DFT results

When tellurium incorporated on the iodine sublattice in DyBi<sub>2</sub>O<sub>4</sub>I (space group #123) (at the chemical potential limit most favorable to the defect) is calculated with r2SCAN with HSE06 band edges, the charge-state +3 formation energy (E<sub>F</sub> at the VB maximum) is 0.27 eV, the charge-state +2 formation energy (E<sub>F</sub> at the VB maximum) is 0.24 eV, the charge-state +1 formation energy (E<sub>F</sub> at the VB maximum) is 0.01 eV, the charge-state 0 formation energy (E<sub>F</sub> at the VB maximum) is 0.32 eV and the charge-state -1 formation energy (E<sub>F</sub> at the VB maximum) is 1.50 eV.

We ran r²SCAN on the (10-10) facet of ErPdZn (space group #189) (ErPdZn termination above Zn) and found that its work function Φ is 3.47 eV.